Task: estimate the r2SCAN+rVV10 result for the reaction Ru(PhEt)(Et-chd) → Ru(PhEt)* + Et-chd* (Ru(PhEt)(Et-chd) = (1-ethyl-1,4-cyclohexadiene)(ethylbenzene)ruthenium) at a full inhibitor layer of butylphosphonic acid (bound by BuPO3H2 → PC4H10O3* + ½ H2; 5.7 per nm²) on clean Ru(0001) surface (surface cell area 1.57 nm²) (remark: not checked against measurements; a surface atom is drawn up, over an unknown barrier; from a constrained structure, not a true saddle; its electronic state is in doubt; the reference layer relaxed to a lower form).
Answer: ETS relative to the separated reactants 6.82 eV and increase in TS energy caused by the inhibitor, relative to the uninhibited surface, each at its best site 8.93 eV

Q: What does r2SCAN on r2SCAN+rVV10 geometries give for the reaction Si-O + H2 → Si-H + H-O of one molecule with one Si-O bond in phosphosilicate glass (P/Si molar ratio 0.125, simulated as Si32P4O74) (for one representative 1.63 Å Si–O bond, attacked Si coordinated by 4 O, leaving O by 2 Si, Si–O–Si angle 130°) (remark: barely checked against measurements; the glass is a bond-switching model; probably about 0.2 eV too low, to judge by coupled cluster on molecules)?
A: The transition-state energy relative to the gas-phase molecule and pristine glass is 2.78 eV and the ETS − E(lowest state of the molecule beside the bond) is 2.81 eV.

Task: estimate the r2SCAN+rVV10 result for the reaction Ru(EtCp)2 → C14H17Ru* + H* (by C-H scission; Ru(EtCp)2 = bis(ethylcyclopentadienyl)ruthenium) at a full inhibitor layer of aniline (bound by aniline → C6H6N* + ½ H2; 2.6 per nm²), less one molecule per cell, on clean Mo(110) surface (surface cell area 1.54 nm²) (remark: not checked against measurements).
Answer: ETS relative to the separated reactants -0.90 eV, ETS − EIS, with the adsorbed state as initial state (IS) 0.12 eV, increase in TS energy caused by the inhibitor, relative to the uninhibited surface, each at its best site 2.19 eV and ΔE_rxn (separated reactants → adsorbed products) -2.02 eV

Q: What does optB88-vdW//r2SCAN+rVV10 give for the reaction [C2H5O]* + Mo(CO)6 → [C2H5O]Mo(CO)5* + CO at a full inhibitor layer of ethanol (bound by EtOH → C2H5O* + ½ H2; 6.7 per nm²) on clean W(110) surface (surface cell area 1.48 nm²) (remark: not checked against measurements; from a constrained structure, not a true saddle)?
A: The ETS relative to the separated reactants is 4.43 eV and the ETS − EIS, with the adsorbed state as initial state (IS) is 4.97 eV.

Task: estimate the HSE06-D3(BJ)//r2SCAN+rVV10 result for the reaction N-H* + Ru(EtCp)2 → N-Ru(EtCp)* + EtCpH (Ru(EtCp)2 = bis(ethylcyclopentadienyl)ruthenium) at a full inhibitor layer of butanoic acid (bound by nPrCOOH + NH2* → C4H7O2* + NH3; 4.3 per nm²), less one molecule per cell, on amorphous Si3N4 with surface densities of 4.3 NH2 and 4.3 NH per nm² (surface cell area 1.16 nm²) (remark: not checked against measurements; an unconfirmed saddle; its edge-sharing tetrahedra may be unusually reactive; one patch of a glass that a learned potential made; the slab has a lower form).
Answer: ETS relative to the separated reactants 3.52 eV, ETS − EIS, with the adsorbed state as initial state (IS) 4.30 eV and increase in TS energy caused by the inhibitor, relative to the uninhibited surface, each at its best site 1.85 eV

Q: What does PBE0-D3(BJ) on r2SCAN+rVV10 geometries give for the reaction Si-OH + HCl → Si-Cl + H2O of one molecule with one Si-OH bond in amorphous SiO2 with one OH group to six Si (modelled as Si36O75H6) (mean over 3 typical bonds) (remark: barely checked against measurements; the glass is a bond-switching model; probably about 0.2 eV too low, to judge by coupled cluster on molecules)?
A: The transition-state energy relative to the gas-phase molecule and pristine glass is 0.98 eV and the ETS − E(lowest state of the molecule beside the bond) is 1.30 eV.

Q: What does ωB97M-V//r2SCAN+rVV10 give for the reaction [C4H12NSi]* + RuCpEt(CO)2 → [C4H12NSi]Ru(C5H5)Et(CO)* + CO (RuCpEt(CO)2 = dicarbonyl(cyclopentadienyl)(ethyl)ruthenium) at a full inhibitor layer of bis(dimethylamino)dimethylsilane (bound by SiMe2(NMe2)2 + H* → SiC4H12N* + C2H7N; 0.7 per nm²) on SiOCH model surface of methylated a-SiO2 (2.8 Si-CH3/nm², 1.4 OH/nm²) (surface cell area 1.45 nm²) (remark: not checked against measurements; from a constrained structure, not a true saddle; one patch of a glass that a learned potential made; the slab may have a lower form)?
A: The ETS relative to the separated reactants is 1.71 eV and the ETS − EIS, with the adsorbed state as initial state (IS) is 2.46 eV.

Task: estimate the rev-vdW-DF2//r2SCAN+rVV10 result for the reaction Ru(tmm)(CO)3 → Ru(tmm)(CO)2* + CO* (Ru(tmm)(CO)3 = tricarbonyl(trimethylenemethane)ruthenium) at a full inhibitor layer of pyrrole (bound by pyrrole → C4H4N* + ½ H2; 3.9 per nm²) on pristine TiN(100) (surface cell area 1.78 nm²) (remark: not checked against measurements; from a constrained structure, not a true saddle; the inhibitors move aside, over an unknown barrier).
Answer: ETS relative to the separated reactants 1.22 eV and increase in TS energy caused by the inhibitor, relative to the uninhibited surface, each at its best site 1.52 eV

Task: estimate the HSE06-D3(BJ)//r2SCAN+rVV10 result for the reaction AsH3(g) → AsH2* + H* (dissociative adsorption; AsH2 goes to the Si atom and H to the Sb atom) at the two atoms of one dimer (bare Si and bare Sb) on adsorbate-free Si(001)-(2×1) (2.36 nm² supercell) (remark: r2SCAN+rVV10 missed its lab check on barriers; a barrierless path may exist; a lower path may exist; its electronic state is in doubt).
Answer: ETS relative to separated reactants 0.20 eV and activation energy of the reverse reaction 1.09 eV

Q: What does optB88-vdW//r2SCAN+rVV10 give for the reaction O-[C4H12NSi]* + HfCl4 → O-HfCl3* + [C4H12NSi]Cl* at a full inhibitor layer of bis(dimethylamino)dimethylsilane (bound by SiMe2(NMe2)2 + H* → SiC4H12N* + C2H7N; 2.0 per nm²) on amorphous TiO2 surface bearing 4.1 OH groups per nm² (surface cell area 1.46 nm²) (remark: not checked against measurements; one patch of a glass that a learned potential made)?
A: The ETS relative to the separated reactants is -0.29 eV, the ETS − EIS, with the adsorbed state as initial state (IS) is 0.93 eV and the ΔE_rxn (separated reactants → adsorbed products) is -0.85 eV.

Q: What does r2SCAN on r2SCAN+rVV10 geometries give for the reaction Si-C + H2O → Si-OH + H-C of one molecule with one Si-C bond in amorphous SiCN:H with a hydrogen content of 39 at.% (simulation cell Si36N22C28H54) (attack at Si bearing 1 N and 3 C, at one 1.91 Å bond selected for a low-energy TS, leaving C attached to 4 Si with its other bonds at 99°, 102° and 108° to this one) (remark: barely checked against measurements; the glass is a bond-switching model; other bonds change too; probably about 0.2 eV too low, to judge by coupled cluster on molecules; the highest of 3 saddles)?
A: The transition-state energy relative to the gas-phase molecule and pristine glass is 1.03 eV and the ETS − E(lowest state of the molecule beside the bond) is 1.08 eV.

Q: What does rev-vdW-DF2 on r2SCAN+rVV10 geometries give for the reaction B-O + H2O → B-OH + H-O of one molecule with one B-O bond in borophosphosilicate glass with three B and two P to 14 Si (modelled as Si28B6P4O75) (at one 1.38 Å bond picked as typical, with the attacked B bonded to 3 O, and the leaving O to 1 B and 1 P at an angle of 142° to the bond) (remark: barely checked against measurements; the glass is a bond-switching model; probably about 0.2 eV too low, to judge by coupled cluster on molecules)?
A: The transition-state energy relative to the gas-phase molecule and pristine glass is 0.88 eV and the ETS − E(lowest state of the molecule beside the bond) is 1.35 eV.

Q: What does rev-vdW-DF2//r2SCAN+rVV10 give for the reaction MoOF4 → MoOF3* + F* (with one of the surface's OH pulled off it and onto the Mo) on amorphous Al2O3 surface bearing 7.2 OH groups per nm² (surface cell area 1.11 nm²) (remark: r2SCAN+rVV10 missed its lab check on barriers; one patch of a glass that a learned potential made; the slab has a lower form)?
A: The ETS relative to the separated reactants is -0.44 eV.

Task: estimate the PBE0-D3(BJ) on r2SCAN+rVV10 geometries result for the reaction Si-O + HBr → Si-Br + H-O of one molecule with one Si-O bond in organosilicate glass (SiCOH) with CH2 as a quarter of its bridges (modelled as Si32C16O48H32) (at one 1.62 Å bond picked as typical, with the attacked Si bonded to 4 O, and the leaving O to 2 Si at an angle of 144° to the bond) (remark: barely checked against measurements; the glass is a bond-switching model; probably about 0.2 eV too low, to judge by coupled cluster on molecules; the attacked bond doesn't fully break).
Answer: transition-state energy relative to the gas-phase molecule and pristine glass 1.44 eV and ETS − E(lowest state of the molecule beside the bond) 1.21 eV

Q: What does r2SCAN+rVV10 give for the reaction Hf(NMe2)4 → Hf(NMe2)3* + NMe2* (Hf(NMe2)4 = tetrakis(dimethylamido)hafnium) at a full inhibitor layer of hexafluoroacetylacetone (enol) (bound by Hhfac → C5HO2F6* + ½ H2; 2.7 per nm²), less one molecule per cell, on clean Cu(111) surface (surface cell area 1.48 nm²) (remark: not checked against measurements; the inhibitors move aside, over an unknown barrier)?
A: The ETS relative to the separated reactants is 0.38 eV, the ETS − EIS, with the adsorbed state as initial state (IS) is 1.55 eV and the ΔE_rxn (separated reactants → adsorbed products) is 0.03 eV.

Q: What does optB88-vdW//r2SCAN+rVV10 give for the reaction [C6H5S]* + Hf(NMe2)4 → NMe2* + [C6H5S]Hf(NMe2)3 (Hf(NMe2)4 = tetrakis(dimethylamido)hafnium) at a full inhibitor layer of benzenethiol (bound by PhSH + OH* → C6H5S* + H2O; 4.2 per nm²) on amorphous HfO2 surface bearing 6.7 OH groups per nm² (surface cell area 1.19 nm²) (remark: not checked against measurements; from a constrained structure, not a true saddle; one patch of a glass that a learned potential made)?
A: The ETS relative to the separated reactants is 1.35 eV and the ETS − EIS, with the adsorbed state as initial state (IS) is 2.35 eV.

Task: estimate the optB88-vdW//r2SCAN+rVV10 result for the reaction MoCl5 → MoCl4* + Cl* at a full inhibitor layer of acetic acid (bound by AcOH → C2H3O2* + ½ H2; 6.8 per nm²) on clean Co(0001) surface (surface cell area 1.47 nm²) (remark: not checked against measurements; from a constrained structure, not a true saddle; the inhibitors move aside, over an unknown barrier).
Answer: ETS relative to the separated reactants 0.26 eV